We ran r²SCAN+rVV10 on CoPt5Zn4 (P4/mmm) (-0.5% biaxial strain in the (001) plane) and found that its net spin moment is 0.25 μB/atom.

We ran HSE06 on Na2OsCl6 (R-3) (-0.5% biaxial strain in the (0001) plane) and found that its net spin moment is 0.22 μB/atom.

When Co2CrMnZr2 (Cmcm) is calculated with PBEsol (remark: doubtful), the net spin moment is 0.16 μB/atom.

When CoFePd6 (P4/mmm) is calculated with PBEsol, the net spin moment is 0.90 μB/atom.

When CoFe3Ni6Pd2 (P4mm) (+1.5% biaxial strain in the (110) plane) is calculated with r2SCAN, the net spin moment is 1.36 μB/atom.

We ran LDA+SOC on AuFeY2 (P4/mmm) (-0.75% biaxial strain in the (001) plane) (remark: doubtful) and found that its net spin moment is 0.00 μB/atom.

When CoNi6Sb (P4/mmm) (+1% biaxial strain in the (110) plane) is calculated with AM05, the net spin moment is 0.52 μB/atom.

When Co5Mn2Pd (R3m) is calculated with r2SCAN, the net spin moment is 2.10 μB/atom.

When Ag2Co2Cu3 (Cm) is calculated with LDA, the net spin moment is 0.42 μB/atom.

When Fe5Ga2Si (I4/mmm) (+1.5% biaxial strain in the (001) plane) is calculated with PBEsol, the net spin moment is 0.30 μB/atom.

When Cl4Li2Mn (I-42m) (spins up-up-down) is calculated with PBEsol+U, the net spin moment is 0.24 μB/atom.

When Fe3SiW2 (P6_3/mmc) (spins parallel) is calculated with rMS-RPBEl, the net spin moment is 0.85 μB/atom.

When CoIrRu (P3m1) (at 12 GPa) is calculated with LAK, the net spin moment is 0.75 μB/atom.

When chromium monocarbide (Fm-3m) (-1% biaxial strain in the (001) plane) is calculated with r2SCAN (remark: doubtful), the net spin moment is 0.94 μB/atom.

We ran HSE06 on BrCl5Cs2Ru (I4mm) (+1.5% uniaxial strain along [100], other dimensions held) and found that its net spin moment is 0.22 μB/atom.

When Nb2Co (P-3m1) is calculated with PBEsol+SOC, the net spin moment is 0.36 μB/atom.

We ran AM05 on TlMnF3 (Pm-3m) (+2% uniaxial strain along [001]) and found that its net spin moment is 0.00 μB/atom.

We ran HSE06 on Co5Ni3Pt2 (Amm2) (remark: doubtful: the cells may be in different spin or electronic states, so their differences needn't come from the stated change) and found that its net spin moment is 1.33 μB/atom.

When Au3Co3Sn2 (Pm) (+2% uniaxial strain along [010]) is calculated with HSE12s, the net spin moment is 0.00 μB/atom.

We ran PBEsol on Nb3MnSi2Sn2 (P-6m2) (on the lattice of Nb3TiSi2Sn2) and found that its net spin moment is 0.24 μB/atom.

When Mo2S3Te5V2 (P3m1) is calculated with PBEsol+SOC, the net spin moment is 0.12 μB/atom.

We ran revTPSS on HfMnNiRh (F-43m) and found that its net spin moment is 1.09 μB/atom.

We ran optB86b-vdW on F6InMnV (P312) and found that its net spin moment is 0.78 μB/atom.

We ran PBEsol+SOC on AsFeNi (P-62m) (remark: not the ground state) and found that its net spin moment is 0.45 μB/atom.